Calculated properties

DFT (PBEsol) run on Ni₃Al (trinickel aluminide) in Pm3̄m, cubic, random distribution of Al on the Ni sublattice, 12.0 per 100 lattice sites, or 16% of the Ni sites, begun with parallel moments finished: r.m.s. atomic displacement √⟨u²⟩ relative to the lattice sites = 0.14 Å, peak principal strain w.r.t. the perfect crystal of equal volume, any cell, error up to 2 percentage points = 1.6 %
DFT (PBEsol) run on NiAl in Pm-3m, randomly placed S atoms on Al sites, 11.8 per 100 lattice sites, or 24% of the Al sites (remark: the lattice partly rebuilt itself on relaxing; not fully relaxed) finished: r.m.s. atomic displacement √⟨u²⟩ relative to the lattice sites = 0.43 Å, peak principal strain w.r.t. the perfect crystal of equal volume, any cell, error up to 2 percentage points = 2.9 %
DFT (PBEsol) run on NiSi (nickel monosilicide) in Pnma, orthorhombic, random distribution of Ga on the Si sublattice, 3.1 per 100 lattice sites, or 6% of the Si sites finished: r.m.s. atomic displacement √⟨u²⟩ relative to the lattice sites = 0.04 Å, peak principal strain w.r.t. the perfect crystal of equal volume, any cell, error up to 2 percentage points = 0.9 %
DFT (PBEsol) run on Ta (tantalum) in Im3̄m, cubic, random distribution of W on the Ta sublattice, 25.0 per 100 lattice sites finished: r.m.s. atomic displacement √⟨u²⟩ relative to the lattice sites = 0.04 Å, peak principal strain w.r.t. the perfect crystal of equal volume, any cell, error up to 2 percentage points = 0.2 %
DFT (PBEsol) run on Rh (rhodium metal) in Fm3̄m, cubic, random distribution of I on the Rh sublattice, 2.9 per 100 lattice sites finished: r.m.s. atomic displacement √⟨u²⟩ relative to the lattice sites = 0.05 Å, peak principal strain w.r.t. the perfect crystal of equal volume, any cell, error up to 2 percentage points = 0.1 %
DFT (PBEsol) run on Ir (iridium) in Fm3̄m, cubic, random distribution of Ge on the Ir sublattice, 12.0 per 100 lattice sites finished: r.m.s. atomic displacement √⟨u²⟩ relative to the lattice sites = 0.08 Å, peak principal strain w.r.t. the perfect crystal of equal volume, any cell, error up to 2 percentage points = 0.4 %
DFT (PBEsol) run on Al₃Sc (scandium trialuminide) in Pm3̄m, cubic, random distribution of Ru on the Al sublattice, 2.9 per 100 lattice sites, or 4% of the Al sites finished: r.m.s. atomic displacement √⟨u²⟩ relative to the lattice sites = 0.06 Å, peak principal strain w.r.t. the perfect crystal of equal volume, any cell, error up to 2 percentage points = 0.2 %
DFT (PBEsol) run on Ru (ruthenium) in P6₃/mmc, hexagonal, random distribution of As on the Ru sublattice, 3.1 per 100 lattice sites finished: r.m.s. atomic displacement √⟨u²⟩ relative to the lattice sites = 0.03 Å, peak principal strain w.r.t. the perfect crystal of equal volume, any cell, error up to 2 percentage points = 0.2 %
DFT (PBEsol) run on NiSi₂ (nickel disilicide) in Fm3̄m, cubic, random distribution of Pt on the Ni sublattice, 2.9 per 100 lattice sites, or 9% of the Ni sites finished: r.m.s. atomic displacement √⟨u²⟩ relative to the lattice sites = 0.07 Å, peak principal strain w.r.t. the perfect crystal of equal volume, any cell, error up to 2 percentage points = 0.6 %
DFT (PBEsol) run on CoSi₂ (cobalt disilicide) in Fm3̄m, cubic, random distribution of Rh on the Co sublattice, 12.1 per 100 lattice sites, or 36% of the Co sites finished: r.m.s. atomic displacement √⟨u²⟩ relative to the lattice sites = 0.15 Å, peak principal strain w.r.t. the perfect crystal of equal volume, any cell, error up to 2 percentage points = 2.4 %
DFT (PBEsol) run on ZrSi₂ (zirconium disilicide) in Cmcm, orthorhombic, disorder due to antisite defects, long-range order parameter 0.76, where 1 is ordered and 0 random (remark: the lattice partly rebuilt itself on relaxing) finished: r.m.s. atomic displacement √⟨u²⟩ relative to the lattice sites = 0.47 Å, peak principal strain w.r.t. the perfect crystal of equal volume, any cell, error up to 2 percentage points = 1.8 %
DFT (PBEsol) run on Ni-Al compound Ni₅Al₃ in Cmmm, orthorhombic, random distribution of Ni on the Al sublattice, 6.2 per 100 lattice sites, or 17% of the Al sites, begun with parallel moments finished: r.m.s. atomic displacement √⟨u²⟩ relative to the lattice sites = 0.07 Å, peak principal strain w.r.t. the perfect crystal of equal volume, any cell, error up to 2 percentage points = 2.6 %